Simulation summary

Sc5Y3N8 in P4mm, No. 99 was studied in GGA-PBEsol, where its bulk modulus B0 equals 184 GPa.

Within GGA-PBEsol, InAsS in P21/m is found to have a bulk modulus B0 of 61 GPa.

AgSn4 in I4/mmm, No. 139 was studied in HISS (remark: without LO-TO splitting), where its top zone-centre optical mode equals 111 cm^-1.

Within r²SCAN, HgZn4Te5 in R3m is found to have a mean atomic volume of 29.9 Å^3/atom.